| Compound | System | Method | Remark | Gallium-69 contact hyperfine constant [MHz] | Anisotropic part (A∥ − a_iso)/2 of the ⁶⁹Ga hyperfine interaction [MHz] |
|---|---|---|---|---|---|
| gallium nitride (GaN) | N-site As next to Ga-site Ca, charge 0, spin 1/2, about C3v symmetry, nucleus: Ga with 4 N at 1.96 to 1.97 Å, 3.12 Å from the atom with the most spin | HSE06 | the isotropic part lacks core polarization | -12.9 | 0.39 |
| β-Ga2O3 | O-site F next to Ga-site Ti, charge +1, spin 1/2, on the O site with 3 Ga at a mean 1.91 Å and the Ga site with 6 O at a mean 2.00 Å, about C1 symmetry, nucleus: Ga with 5 O at 1.91 to 2.00 Å, 3.25 Å from the atom with the most spin | PBEsol on HSE06 geometries | the isotropic part lacks core polarization | 152 | 1.07 |